First-principles data

[r2SCAN+rVV10] polar orthorhombic (Pca21) ZrO2 with N on 3.12% of the anion sites and compensating vacancies on 1.56% of the O sites, (111) film at 0% biaxial strain, Zr32O61N2 cell, lowest unconstrained path found for polarization reversal in 32 formula units: volume per cation at the transition state = 33.95 Å3, calculated band gap Eg (at the transition state) = 3.87 eV
[r2SCAN+rVV10] Sn-doped Pbcn Hf0.5Zr0.5O2 (6.25 cat.% Sn), epitaxial constraint: polar phase (001), biaxial strain 0%, orientation of lowest energy for this phase, 1 SQS, Hf15Zr15Sn2O64: crystal volume per cation-sublattice site = 37.05 Å3, σ∥ (mean in-plane stress, tensile positive) = 5.1 GPa
[r2SCAN+rVV10] Ca-doped wurtzite ZnS with Ca on 4.17% of cation sites, zero external stress, single Zn46Ca2S48 SQS cell, concerted ferroelectric switching via layered hexagonal geometry: volume per cation at the transition state = 39.64 Å3, (c/a)_TS = 1.469, calculated band gap Eg (at the transition state) = 1.94 eV
[r2SCAN+rVV10] cation–anion codoped Pca2₁ HfO2 (Y on 3.12% of cation sites, H on 1.56% of anion sites), 0 GPa, Hf31YO63H quasirandom supercell, single configuration: crystal volume per cation-sublattice site = 33.24 Å3, mean displacement of the anions along the polar axis from the cubic fluorite positions = 0.283 Å
[r2SCAN+rVV10] wurtzite AlN with Mg on 12.5% of the cation sites and Zr on 12.5% of the cation sites, with the dopants confined to every second basal plane, stress-free, Al36Mg6Zr6N48 cell, uniform polarization reversal through the layered hexagonal structure: volume per cation at the transition state = 21.31 Å3, (c/a)_TS = 1.280, calculated band gap Eg (at the transition state) = 1.70 eV
[r2SCAN+rVV10] ZrO2 with the monoclinic P21/c structure, Al acceptors on 12.5% of the cation sublattice, O-site vacancies (3.12%) providing charge compensation, epitaxial constraint: polar phase (001), biaxial strain 0%, orientation of lowest energy for this phase, 1 SQS, Zr28Al4O62: crystal volume per cation-sublattice site = 34.12 Å3, σ∥ (mean in-plane stress, tensile positive) = 0.7 GPa
[r2SCAN+rVV10] gadolinium-doped HfO2 in the polar Pca2_1 phase, Gd on 12.5% of cation sites with compensating V_O on 3.12% of O sites, biaxially strained (+2%) (001) film, single Hf28Gd4O62 SQS, coherent polarization reversal, O-crossing path through Pbcm (cation planes traversed) (remark: 4f levels left out): volume per cation at the transition state = 34.29 Å3, calculated band gap Eg (at the transition state) = 3.75 eV
[r2SCAN+rVV10] barium-doped Hf0.5Zr0.5O2 in the polar Pca2_1 phase, Ba on 3.12% of cation sites with compensating V_O on 1.56% of O sites, biaxially strained (-3%) (001) film, single Zr16Hf15BaO63 SQS, coherent polarization reversal, O-crossing path through Pbcm (cation planes traversed): volume per cation at the transition state = 32.50 Å3, calculated band gap Eg (at the transition state) = 4.14 eV
[r2SCAN+rVV10] polar orthorhombic (Pca21) ZrO2 with Y on 3.12% of the cation sites and Cl on 1.56% of the anion sites, stress-free, one quasi-random Zr31YO63Cl cell, uniform polarization reversal with the polar and spacer layers swapping roles (remark: the band's highest image may be no saddle; another path to the same state is lower): volume per cation at the transition state = 37.25 Å3, calculated band gap Eg (at the transition state) = 4.73 eV
[r2SCAN+rVV10] polar orthorhombic (Pca21) HfO2 with N on 3.12% of the anion sites and compensating vacancies on 1.56% of the O sites, Hf32O61N2 supercell of a (111) film at 0% biaxial strain, uniform switching path through the tetragonal structure: volume per cation at the transition state = 33.15 Å3, calculated band gap Eg (at the transition state) = 4.12 eV
[r2SCAN+rVV10] layered hexagonal (held flat) AlN with Zn on 8.33% of the cation sites and Zr on 8.33% of the cation sites, clamped to the wurtzite phase's (0001) plane at -3% biaxial strain, one quasi-random Al40Zn4Zr4N48 cell: crystal volume per cation-sublattice site = 19.61 Å3, axial ratio c/a = 1.566, σ∥ (mean in-plane stress, tensile positive) = -46.8 GPa
[r2SCAN+rVV10] antipolar orthorhombic (Pbca) Hf0.25Zr0.75O2 with Ca on 3.12% of the cation sites and compensating vacancies on 1.56% of the O sites, stress-free, one quasi-random Zr24Hf7CaO63 cell: crystal volume per cation-sublattice site = 33.66 Å3
[r2SCAN+rVV10] hexagonal wurtzite GaN having Mg on 18.8% of its cation sites and compensating vacancies on 6.25% of its N sites, zero external stress, single Ga39Mg9N45 SQS cell, concerted ferroelectric switching via layered hexagonal geometry: volume per cation at the transition state = 22.45 Å3, (c/a)_TS = 1.347
[r2SCAN+rVV10] Be and Ge co-doped wurtzite GaN (16.7% and 16.7% of cation sites, respectively), 0 GPa, Ga32Be8Ge8N48 quasirandom supercell, single configuration: crystal volume per cation-sublattice site = 21.27 Å3, axial ratio c/a = 1.628, internal parameter u averaged over the cell = 0.3765
[r2SCAN+rVV10] Tm-substituted Pbca Hf0.5Zr0.5O2 (antipolar orthorhombic), Tm/(all cations) = 12.5%, compensating O vacancy site fraction = 3.12%, 0 GPa, Hf14Zr14Tm4O62 quasirandom supercell, single configuration: crystal volume per cation-sublattice site = 33.97 Å3
[r2SCAN+rVV10] wurtzite ZnO with Sc on 12.5% of the cation sites and compensating vacancies on 6.25% of the cation sites, stress-free, one quasi-random Zn39Sc6O48 cell: crystal volume per cation-sublattice site = 23.66 Å3, axial ratio c/a = 1.554, internal parameter u averaged over the cell = 0.4046